Calculated properties

Within phonons alone in r²SCAN, at 300 K, Ba2RhAg in No. 194 is found to have an electron λ_mfp (300 K, r2SCAN, any SOC correction applied) of 30.1 nm and an electron-phonon resistivity ρ_e-ph at T = 300 K of 29.97 uOhm cm. ZrNi3Zn9 in No. 12 was studied in phonons alone in r²SCAN, at 300 K, where its electron λ_mfp (300 K, r2SCAN, any SOC correction applied) equals 6.5 nm and its electron-phonon resistivity ρ_e-ph at T = 300 K equals 28.28 uOhm cm. Within the Boltzmann equation for a metal (on r²SCAN's electron-phonon coupling, with PBEsol's spin-orbit correction), PtAu3Ga2 in No. 36 is found to have an electron λ_mfp (300 K, r2SCAN, any SOC correction applied) of 4.7 nm, a resistivity due to phonon scattering at 300 K, calculated with the r2SCAN functional and any correction for spin-orbit interaction of 38.16 uOhm cm, a r2SCAN square-wire resistivity ρ (w = 8 nm, T = 300 K, any SOC correction included) of 49.2 uOhm cm, an electron transport relaxation time τ_tr at 300 K (Drude model, r2SCAN, incl. any SOC correction) of 5.8 fs, a maximum-to-minimum directional resistivity ratio of 1.29 and an e-ph-limited resistivity at 300 K, minimised over current direction of 35.10 uOhm cm. Within the Boltzmann equation for a metal (on r²SCAN's electron-phonon coupling, with PBEsol's spin-orbit correction), Ta2Mo2C3 in No. 12 is found to have an electron λ_mfp (300 K, r2SCAN, any SOC correction applied) of 3.2 nm, an electron-phonon resistivity ρ_e-ph at T = 300 K of 49.61 uOhm cm, a r2SCAN square-wire resistivity ρ (w = 8 nm, T = 300 K, any SOC correction included) of 59.5 uOhm cm, an electron transport relaxation time τ_tr at 300 K (Drude model, r2SCAN, incl. any SOC correction) of 6.4 fs, a ratio of worst-direction to best-direction resistivity in r2SCAN, after any SOC correction of 1.35 and a ρ_ph(300 K) along the best-conducting direction (r2SCAN, SOC-corrected where applicable) of 44.34 uOhm cm. Y2ZnN in No. 63 was studied in phonons alone in r²SCAN, at 300 K, where its electron λ_mfp (300 K, r2SCAN, any SOC correction applied) equals 4.8 nm and its resistivity due to phonon scattering at 300 K, calculated with the r2SCAN functional and any correction for spin-orbit interaction equals 56.49 uOhm cm. La4P3S in No. 65 was studied in phonons alone in r²SCAN, at 300 K, where its electron λ_mfp (300 K, r2SCAN, any SOC correction applied) equals 13.3 nm and its resistivity due to phonon scattering at 300 K, calculated with the r2SCAN functional and any correction for spin-orbit interaction equals 22.54 uOhm cm. β1-trinickel silicide was studied in phonons alone in r²SCAN, at 300 K, where its electron λ_mfp (300 K, r2SCAN, any SOC correction applied) equals 9.5 nm and its resistivity due to phonon scattering at 300 K, calculated with the r2SCAN functional and any correction for spin-orbit interaction equals 36.35 uOhm cm. PtTe2 in P-3m1 was studied in the Boltzmann equation for a metal (on r²SCAN's electron-phonon coupling, with PBEsol's spin-orbit correction), where its electron λ_mfp (300 K, r2SCAN, any SOC correction applied) equals 7.2 nm, its resistivity due to phonon scattering at 300 K, calculated with the r2SCAN functional and any correction for spin-orbit interaction equals 37.81 uOhm cm, its r2SCAN square-wire resistivity ρ (w = 8 nm, T = 300 K, any SOC correction included) equals 64.3 uOhm cm, its electron transport relaxation time τ_tr at 300 K (Drude model, r2SCAN, incl. any SOC correction) equals 11.2 fs, its maximum-to-minimum directional resistivity ratio equals 1.01 and its e-ph-limited resistivity at 300 K, minimised over current direction equals 37.47 uOhm cm. Within the Boltzmann equation for a metal (on r²SCAN's electron-phonon coupling, with PBEsol's spin-orbit correction), TaNbW in No. 42 is found to have an electron λ_mfp (300 K, r2SCAN, any SOC correction applied) of 6.0 nm, a resistivity due to phonon scattering at 300 K, calculated with the r2SCAN functional and any correction for spin-orbit interaction of 11.90 uOhm cm, a r2SCAN square-wire resistivity ρ (w = 8 nm, T = 300 K, any SOC correction included) of 16.4 uOhm cm, an electron transport relaxation time τ_tr at 300 K (Drude model, r2SCAN, incl. any SOC correction) of 7.6 fs, a ratio of worst-direction to best-direction resistivity in r2SCAN, after any SOC correction of 1.31 and a ρ_ph(300 K) along the best-conducting direction (r2SCAN, SOC-corrected where applicable) of 10.05 uOhm cm. Nb3BeC in Cmcm was studied in phonons alone in r²SCAN, at 300 K, where its electron λ_mfp (300 K, r2SCAN, any SOC correction applied) equals 5.2 nm and its electron-phonon resistivity ρ_e-ph at T = 300 K equals 28.52 uOhm cm. Within the Boltzmann equation for a metal (on r²SCAN's electron-phonon coupling, with PBEsol's spin-orbit correction), ScZrOs2 in No. 225 is found to have an electron λ_mfp (300 K, r2SCAN, any SOC correction applied) of 16.1 nm, an electron-phonon resistivity ρ_e-ph at T = 300 K of 8.17 uOhm cm, a r2SCAN square-wire resistivity ρ (w = 8 nm, T = 300 K, any SOC correction included) of 20.5 uOhm cm, an electron transport relaxation time τ_tr at 300 K (Drude model, r2SCAN, incl. any SOC correction) of 18.1 fs, a ratio of worst-direction to best-direction resistivity in r2SCAN, after any SOC correction of 1.00 and a ρ_ph(300 K) along the best-conducting direction (r2SCAN, SOC-corrected where applicable) of 8.17 uOhm cm. Within the Boltzmann equation for a metal (on r²SCAN's electron-phonon coupling, with PBEsol's spin-orbit correction), BaInSn in No. 194 is found to have an electron λ_mfp (300 K, r2SCAN, any SOC correction applied) of 10.0 nm, a resistivity due to phonon scattering at 300 K, calculated with the r2SCAN functional and any correction for spin-orbit interaction of 119.44 uOhm cm, a r2SCAN square-wire resistivity ρ (w = 8 nm, T = 300 K, any SOC correction included) of 183.6 uOhm cm, an electron transport relaxation time τ_tr at 300 K (Drude model, r2SCAN, incl. any SOC correction) of 16.0 fs, a maximum-to-minimum directional resistivity ratio of 1.01 and an e-ph-limited resistivity at 300 K, minimised over current direction of 119.06 uOhm cm. Within the Boltzmann equation for a metal (on r²SCAN's electron-phonon coupling, with PBEsol's spin-orbit correction), HfTa2AlC2 in No. 194 is found to have an electron λ_mfp (300 K, r2SCAN, any SOC correction applied) of 10.1 nm, a resistivity due to phonon scattering at 300 K, calculated with the r2SCAN functional and any correction for spin-orbit interaction of 21.58 uOhm cm, a r2SCAN square-wire resistivity ρ (w = 8 nm, T = 300 K, any SOC correction included) of 28.8 uOhm cm, a Drude transport lifetime τ_tr at T = 300 K of 17.3 fs, a ratio of worst-direction to best-direction resistivity in r2SCAN, after any SOC correction of 4.53 and a ρ_ph(300 K) along the best-conducting direction (r2SCAN, SOC-corrected where applicable) of 15.98 uOhm cm. Al2Ti5N3 in R-3m was studied in phonons alone in r²SCAN, at 300 K, where its electron λ_mfp (300 K, r2SCAN, any SOC correction applied) equals 5.1 nm and its electron-phonon resistivity ρ_e-ph at T = 300 K equals 42.89 uOhm cm. Sc4GaS3 in No. 139 was studied in phonons alone in r²SCAN, at 300 K, where its electron λ_mfp (300 K, r2SCAN, any SOC correction applied) equals 11.5 nm and its electron-phonon resistivity ρ_e-ph at T = 300 K equals 23.53 uOhm cm. TiNb5 in Cmmm was studied in phonons alone in r²SCAN, at 300 K, where its electron λ_mfp (300 K, r2SCAN, any SOC correction applied) equals 1.8 nm and its resistivity due to phonon scattering at 300 K, calculated with the r2SCAN functional and any correction for spin-orbit interaction equals 41.07 uOhm cm.